Calculated properties

| Crystal | Space group | Case | Theory | Result |
|---|---|---|---|---|
| CdMgS3Zn | No. 156 | - | MS2 | electron effective mass 0.21 mₑ |
| In2MnGeTe5 | P3m1 | - | DFT (PBEsol) | net spin moment 0.49 μ_B/atom |
| Au5AgSn2 | Amm2 | at 5 GPa | DFT (PBE) | density of states within about 0.2 eV of the Fermi energy 0.329 states/eV per atom |
| IrO4Ta | No. 47 | - | r2SCAN meta-GGA | ΔEf -1.96 eV per atom |